Simulation summary

ScCoSi₂ (scandium cobalt silicide) (space group Cmcm, No. 63), compare: mixture by RPBE against the same mixture -> ΔE_RPBE vs. competing-phase mixture 55 meV atom⁻¹
PdHgPb intermetallic (space group F4̄3m, No. 216), compare: mixture by RPBE against the same mixture -> ΔE_RPBE vs. competing-phase mixture 33 meV atom⁻¹
TiSiS (space group P4/nmm, No. 129), compare: mixture by RPBE against the same mixture -> ΔE_RPBE vs. competing-phase mixture 58 meV atom⁻¹
CaMgPb₂ intermetallic (space group Fm3̄m, No. 225), compare: mixture by RPBE against the same mixture -> ΔE_RPBE vs. competing-phase mixture 54 meV atom⁻¹